First-principles data

According to HSE06, AgCl$_6$NaPbSn [R3] has a mean electron mass of 0.91 electron masses.
At the LDA level, Ga$_3$S$_2$SeTe$_3$Tl$_3$ [P1] (remark: doubtful: the gap is so narrow that the bands may be inverted) shows a mean electron mass of 0.26 electron masses.
At the r²SCAN level, NaMgBN2 [I-4m2] shows a mean electron mass of 0.45 electron masses.
According to r²SCAN, PbSiS4 [I-4] has a mean electron mass of 0.73 electron masses.